1. bare Co(0001), surface Co atom (bonded to 9 Co, and to C of the adsorbate; 0.1 Å above the adsorbate-free surface's top heavy atom; one of 3 alike) beside the adsorbed product of the step GaMe3 → GaMe2* + Me*, coverage 1.19 per nm²: r2SCAN ΔSCF on r2SCAN+rVV10 geometries (remark: its lab check passed, but had no case like this; the product may have lower forms; about the mean of a spin-split line) ΔEB(Co 2p3/2) relative to the substrate line -0.06 eV, Co 2p3/2 CLS in the initial-state approximation, relative to the substrate peak -0.11 eV, final-state contribution to the Co 2p3/2 core-level shift relative to the substrate peak 0.05 eV